Simulation summary

Crystal & System & Theory & Remark & Electron energy at the ionization cross section maximum [eV] \\
\hline
gaseous PbOCl2 & name: dichlorooxolead & binary-encounter-Bethe (BEB) theory on G0W0 levels//ωB97X-D3(BJ) & not checked against measurements; too low, as an outer core shell is left out & 70 \\